Computed values

formula	space group	theory	mean density of states in a window of roughly ±0.4 eV centred on EF [states/eV per atom]
In3Au2CuSn6	P-3m1	revPBE	0.412